Simulation summary

With LAK on r2SCAN geometries, we obtain for an O atom (bonded to 1 In and 2 Ga at 1.84 to 2.08 Å) in InGaZnO4 in a low-density amorphous state at 4.75 g/cm³ (defect-free, melt-quenched sample 6) (remark: such values missed their lab check; a learned potential made the glass) a quadrupole coupling C_Q of ¹⁷O of 5.28 MHz.